First-principles data

r²SCAN predicts that a (11-22)-oriented surface of Hf2NiAl3 (P6_3/mmc, No. 194) has a specific surface energy of 2.0 J/m².
r²SCAN gives a (321)-oriented surface of Zr4PtGa (I422, No. 97) a specific surface energy of 1.9 J/m².
r2SCAN, against HSE06's band edges gives interstitial chlorine in InAlP2 (P-4m2, No. 115) a depth of the donor charge transition level from the CBM of 1.03 eV, an acceptor level above the VBM of 1.45 eV and a depth of the defect's deepest level from the nearer band edge of 1.03 eV.
r2SCAN+rVV10 gives CaZn2Sb2 (P-3m1, No. 164) a shear modulus μ of 18 GPa and a Young's modulus (Y) of 49 GPa.
a hydrogen-like model (on r2SCAN+rVV10's band mass) gives interstitial sodium in InAsSe (Pnma, No. 62) (remark: a hydrogen-like estimate) a DD-RSH-CAM donor ionization energy of 0.02 eV and a DD-RSH-CAM energy separation between the deepest defect level and the nearer of the VBM and CBM of 0.02 eV.
r²SCAN predicts that WCoB (Pnma, No. 62) has a theoretical bandgap energy of 0.0 eV.
r2SCAN+rVV10, calibrated gives Sn5Se7 (C2/m, No. 12) (element: Sn) an isomer shift δ(¹¹⁹Sn) of 2.73 mm/s.
r2SCAN+U gives Sr15Cu8ScO24 (C2, No. 5) a volume per atom of 14 Å³/atom.
r2SCAN+rVV10 predicts that Bi3Se2S2 (C2/m) (remark: with most of the surface rearranged) has a particle elongation (Gibbs–Wulff construction) of 1.3, a flatness of the Wulff construction of 1.66, an area fraction of the dominant facet family in the Wulff shape of 41 %, an area-weighted mean surface energy from the Wulff construction of 0.189 J/m² and a formation energy at a particle size of 5 nm of -0.243 eV/atom.
HSE06 predicts that TbMoB4 (Pbam) has a volumetric mass density of 7.85 g/cm³ and a formation energy with respect to competing phases of -51 meV per atom.
r2SCAN+rVV10 predicts that Sr3RhSn3 (C2/m, No. 12) has a particle elongation (Gibbs–Wulff construction) of 1.12, a flatness of the Wulff construction of 1.271, an area fraction of the dominant facet family in the Wulff shape of 34 %, an area-weighted mean surface energy from the Wulff construction of 0.73 J/m², a formation energy at a particle size of 5 nm of -0.561 eV/atom and a Wulff shape sphericity Ψ of 0.90.
r2SCAN+rVV10 predicts that Cd4BeTe5 (Imm2, No. 44) has a volumetric mass density of 5.72 g/cm³ and an E_coh of 2.65 eV/atom.
RPBE gives a (10-11)-oriented surface of Rh3Se8 (R-3, No. 148) a DFT-RPBE adsorption energy E_ads of H of -0.25 eV, a DFT-RPBE adsorption energy E_ads of O of 1.82 eV and a RPBE adsorption energy of H relative to that of O of -2.07 eV.
r2SCAN+rVV10 gives a (110)-oriented surface of chalcopyrite zinc tin diarsenide an ionization potential of 5.1 eV.
r²SCAN predicts that dirubidium rhodizonate (C2/m, No. 12) has a volumetric mass density of 2.88 g/cm³, a formation energy with respect to competing phases of 264 meV per atom and an E_coh of 5.60 eV/atom.
r2SCAN+rVV10 gives TaCuGe2 (P4/nmm, No. 129) a bulk modulus B of 165 GPa.